First-principles data

crystal	space group	case	theory	remark	result
Ti2W3	C2/m, no. 12	(100)-oriented surface, slab thickness = 12.9 Å	PET-OMAD-S (machine-learned potential)	-	surface energy 3.32 J/m2
PbCdSeTe	R3m, no. 160	(11-20)-oriented surface, slab thickness = 4.4 Å	HSE06	-	calculated band gap 2.73 eV
CdInGaO4	Imma	-	HSE06@PBE	-	calculated band gap 2.45 eV
silver bifluoride	R-3m, no. 166	Va_F^{0}, 52 atoms per supercell, pure elements as reference	PBEsol	doubtful: it includes the strain energy of another functional's geometry	formation energy 4.58 eV
Mn3Ir	P63/mmc	-	PBEsol	-	volume 11.3 Å³/atom
CaIn2Si2	P4mm, no. 99	Mg_In, 25% Mg doping	LDA	doubtful	density of states within about 0.4 eV of the Fermi level 0.273 states/eV per atom
MnCoF4	-	(100) film, about 10 Å thick ({110} on the underlying tetragonal axes), with Cl for the outermost F	PBE+U	-	calculated band gap 1.36 eV
RhMnS4	P21/c	(010) surface, 5.5 Å film	vdW-DF-C09	doubtful: it includes the strain energy of another functional's geometry	surface energy 1.53 J/m2
TaP2	I4/mmm	neutral B interstitial, 27-atom cell	PBE	-	density of states within about 0.4 eV of the Fermi level 0.379 states/eV per atom
Pb2SnSe3	P-3m1, no. 164	(11-20)-oriented surface, slab thickness = 8.6 Å	r2SCAN	-	electron affinity 3.47 eV
CuAl2-type Ta2Ni	-	Co_Ni, 25% Co doping	PBEsol	-	lattice constant a 6.136 Å; lattice constant c 4.837 Å; mean distance from the doped site to its 10 nearest neighbours 2.559 Å; change in volume per atom -0.239 %
Ti2NbN3	Immm, no. 71	Va_Nb^{0}, calculated in a cell of 30 atoms	PBE	-	mean outward shift of the defect site's first shell of neighbours 0.023 Å; largest shift of a host atom 0.150 Å